DFT results

crystal & space group & expt. & theory & remark & result \\
\hline
rhombohedral SrMo(BO3)2 & R-3, No. 148 & - & r²SCAN+U and HSE06 & - & electronic part of the relative permittivity (ε_el) 3.49; ionic permittivity 6.36; optical refractive index 1.87; refractive index anisotropy (Δn) 0.199; reflectivity below the band gap 0.091; electronic polarizability 12.7 Å³ per formula unit \\
rhombohedral Ag3Bi3ZrSe8 & R-3m, No. 166 & - & HSE06 & - & electronic part of the relative permittivity (ε_el) 14.9; optical refractive index 3.86; refractive index anisotropy (Δn) 0.763; reflectivity below the band gap 0.347; electronic polarizability 75.2 Å³ per formula unit \\
monoclinic PbCo3(P2O7)2 & P2_1/c, No. 14 & - & HSE06 & - & electronic part of the relative permittivity (ε_el) 3.15; optical refractive index 1.77; refractive index anisotropy (Δn) 0.037; reflectivity below the band gap 0.078; electronic polarizability 25.7 Å³ per formula unit \\
orthorhombic KTaB2O6 & Pmn2_1, No. 31 & - & r²SCAN & has imaginary modes & electronic part of the relative permittivity (ε_el) 3.05; ionic permittivity 8.58; optical refractive index 1.75; refractive index anisotropy (Δn) 0.028; reflectivity below the band gap 0.074; electronic polarizability 13.1 Å³ per formula unit \\
trigonal AlSiAsS & P3m1, No. 156 & - & HSE06 & - & electronic part of the relative permittivity (ε_el) 6.94; optical refractive index 2.63; refractive index anisotropy (Δn) 0.563; reflectivity below the band gap 0.202; electronic polarizability 14.4 Å³ per formula unit \\
triclinic SrV4O10 & P-1, No. 2 & - & r²SCAN+U and HSE06 & - & electronic part of the relative permittivity (ε_el) 4.49; ionic permittivity 7.86; optical refractive index 2.12; refractive index anisotropy (Δn) 0.370; reflectivity below the band gap 0.129; electronic polarizability 24.7 Å³ per formula unit \\
monoclinic Al4SiO8 & C2/m, No. 12 & Al4SiO8 (2:1 mullite, Pbam): refractive index 1.66 (approximate average index) & r²SCAN & - & electronic part of the relative permittivity (ε_el) 2.91; ionic permittivity 5.50; optical refractive index 1.70; refractive index anisotropy (Δn) 0.046; reflectivity below the band gap 0.068; electronic polarizability 11.5 Å³ per formula unit \\
monoclinic Pb2WO5 & C2/m, No. 12 & - & r²SCAN & - & electronic part of the relative permittivity (ε_el) 4.20; ionic permittivity 13.8; optical refractive index 2.05; refractive index anisotropy (Δn) 0.111; reflectivity below the band gap 0.118; electronic polarizability 17.4 Å³ per formula unit \\
Cr3(P2O7)2 & P-1 & - & r²SCAN+U and HSE06 & - & electronic part of the relative permittivity (ε_el) 3.10; ionic permittivity 3.69; optical refractive index 1.76; refractive index anisotropy (Δn) 0.037; reflectivity below the band gap 0.076; electronic polarizability 23.3 Å³ per formula unit \\
monoclinic Ca2MgTeO6 & C2/m, No. 12 & - & HSE06 & - & electronic part of the relative permittivity (ε_el) 3.32; optical refractive index 1.82; refractive index anisotropy (Δn) 0.019; reflectivity below the band gap 0.085; electronic polarizability 12.2 Å³ per formula unit \\
xenotime-type scandium orthophosphate & - & - & HSE06 & - & electronic part of the relative permittivity (ε_el) 3.34; optical refractive index 1.83; refractive index anisotropy (Δn) 0.117; reflectivity below the band gap 0.086; electronic polarizability 6.58 Å³ per formula unit \\
triclinic ferrous titanate (FeTiO3) & P1, No. 1 & FeTiO3 (ilmenite, R-3): refractive index 2.7 (at 589 nm, in the basal plane) & HSE06 & - & electronic part of the relative permittivity (ε_el) 5.27; optical refractive index 2.30; refractive index anisotropy (Δn) 0.171; reflectivity below the band gap 0.155; electronic polarizability 7.45 Å³ per formula unit \\